Within DFT-PBEsol, the (001) facet of InPt4Mg (space group I4/mmm, tetragonal) is found to have a work function of 4.3 eV.